Calculated properties

Crystal & Space group & Functional & Result \\
\hline
ZnAlAsS & R3m & hybrid DFT (HSE06) & optical permittivity ε_opt 6.55; n 2.56; birefringence Δn 0.026; below-gap reflectance 0.192; electronic polarizability 13.2 Å³ per formula unit \\
AgCuGa2Te2Se2 & C2, monoclinic & r2SCAN+rVV10 & computed bandgap 0.60 eV \\
Zr2Ni2InBi & I-42d, tetragonal & DFT (r2SCAN) & max. phonon frequency 244 1/cm; ωLO,max at Γ 244 1/cm; mean phonon frequency 162 1/cm; θD (from mean phonon frequency) 310 K; maximum phonon gap 10 1/cm; phonon zero-point energy EZP 30.1 meV atom⁻¹ \\
GeSi3 & P-4m2, tetragonal & DFT (r2SCAN) & 1D u_rms(Ge) at 298 K 0.078 Å; 1D u_rms(Si) at 298 K 0.078 Å \\